Calculated properties

Compound & Space group & Case & Method & Result & experiment \\
\hline
trigonal SnTi$_{2}$Te$_{6}$ & P-31m & - & HSE06+D3(BJ) & lowest zone-center optical phonon frequency (negative if imaginary) 37.39 cm^-1 & - \\
orthorhombic SrScAgSe$_{3}$ & Cmcm & - & r2SCAN meta-GGA & lowest zone-center optical phonon frequency (negative if imaginary) 39.08 cm^-1; average high-frequency dielectric constant 7.555; orientationally averaged refractive index in the long-wavelength limit 2.749 & - \\
InScGe2O7 & C2 & - & DFT (PBEsol) & lowest zone-center optical phonon frequency (negative if imaginary) 13.56 cm^-1; average high-frequency dielectric constant 3.937; orientationally averaged refractive index in the long-wavelength limit 1.984 & - \\
trigonal MgZn$_{3}$Se$_{2}$Te$_{2}$ & P3m1 & -3.6% (0001) biaxial strain & vdW-DF2 & lowest zone-center optical phonon frequency (negative if imaginary) 28.37 cm^-1 & - \\
orthorhombic Sr$_{2}$Ag$_{2}$AsPO$_{8}$ & Amm2 & uniaxial strain ε = +2% along [010] & DFT (PBEsol) & lowest zone-center optical phonon frequency (negative if imaginary) 36.47 cm^-1; average high-frequency dielectric constant 3.648; orientationally averaged refractive index in the long-wavelength limit 1.910 & - \\
wurtzite boron nitride & - & -0.5% (11-20) biaxial strain & r2SCAN meta-GGA & lowest zone-center optical phonon frequency (negative if imaginary) 486.6 cm^-1; average lattice thermal conductivity at 300 K 688.1 W m⁻¹ K⁻¹; κ$_{L}$ perpendicular to c at 300 K 703.7 W m⁻¹ K⁻¹; lattice thermal conductivity parallel to c (300 K) 656.8 W m⁻¹ K⁻¹; isotropic average of the lattice thermal conductivity tensor at 300 K in the absence of isotopic disorder 1354 W m⁻¹ K⁻¹ & unstrained BN (h-BN, P63/mmc): thermal conductivity = 602 W/(m K) (in the basal plane, 298 K, trilayer, uncertainty 247); unstrained BN (hexagonal, P63/mmc): thermal conductivity = 3 W/(m K) (along c, approximate value); unstrained BN (phase not stated): thermal conductivity = 60 W/(m K) (ceramic, 298 to 373 K) \\
monoclinic hafnium germanate (HfGeO$_{4}$) & C2/m & - & DFT (PBEsol) & lowest zone-center optical phonon frequency (negative if imaginary) 79.60 cm^-1; average high-frequency dielectric constant 3.996; orientationally averaged refractive index in the long-wavelength limit 1.999 & - \\
rhombohedral PbSnSSe & R3m & under 0.5 GPa & DFT (PBEsol) & lowest zone-center optical phonon frequency (negative if imaginary) 42.50 cm^-1 & - \\